- monoclinic Al6Cu6Ca (#12), neutral Al monovacancy (site 2 of 3), vs. pure elements, 26 atoms/cell: HSE (remark: doubtful: it includes the strain energy of another functional's geometry) formation enthalpy 1.86 eV
- KCr5Se8 (C2/m), neutral Se interstitial, 28-atom cell, from the pure elements: r²SCAN formation enthalpy 1.97 eV